Calculated properties

otherwise uncovered AlN(11-20), reaction H2(g) + C2H5* → H* + C2H6(g) (exchange with a surface group; the molecule's H atom bonds to the surface group's C atom, and the rest of the molecule stays on the surface) at a surface Al atom, a neighbouring N is H-terminated, 1.07 nm² supercell | HSE06-D3(BJ)//r2SCAN+rVV10 (remark: not checked against measurements) | adsorption energy before reaction (negative if bound): -0.25 eV | reaction energy (from the separated reactants to the separated products): -0.20 eV